First-principles data

Task: estimate the DFT-LDA result for SrAl2TiO6 [P4/mmm].
Answer: calculated minimum direct band gap 0.863 eV

Q: What does DFT (PBEsol) give for Br6 Cs2 Mg1 Pb1 [No. 123]?
A: The calculated minimum direct band gap is 1.885 eV.

Task: estimate the PBE0@PBE result for As1 Bi1 Se2 Te1 [No. 160].
Answer: calculated minimum direct band gap 1.233 eV

Q: What does hybrid DFT (HSE06) give for 2H-CuInO2 [P63/mmc] (+3.6% biaxial strain in the (0001) plane)?
A: The calculated minimum direct band gap is 2.269 eV.

Q: What does AM05 give for Ga1 N5 Y4 [No. 166]?
A: The calculated minimum direct band gap is 1.029 eV.

Task: estimate the HSEsol result for anatase titanium dioxide (+2% uniaxial strain along [110]).
Answer: calculated minimum direct band gap 3.790 eV
As measured, unstrained TiO2 (anatase, I41/amd) has a smallest direct gap of 3.5 eV.

Task: estimate the DFT (r2SCAN) result for Bi4 O4 Se1 Te1 [No. 12].
Answer: calculated minimum direct band gap 0.380 eV

Task: estimate the GW (G0W0 from LDA) result for cubic perovskite strontium zirconate (at 5 GPa, started as Pm-3m).
Answer: calculated minimum direct band gap 5.557 eV

Q: What does PBE0 give for Br4 Pb1 Sn1 [No. 10]?
A: The calculated minimum direct band gap is 3.641 eV.

Task: estimate the DFT (PBE) result for Se5 Te3 W4 [No. 8] (+5.4% shear strain between [100] and [010]).
Answer: calculated minimum direct band gap 0.914 eV

Q: What does DFT (PBE) give for Hf1 O8 Ti1 Zr2 [No. 121]?
A: The calculated minimum direct band gap is 3.644 eV.

Task: estimate the revPBE+D3(BJ) result for Al1 Ga1 N2 [No. 156] (+1% uniaxial strain along [0001]).
Answer: calculated minimum direct band gap 2.918 eV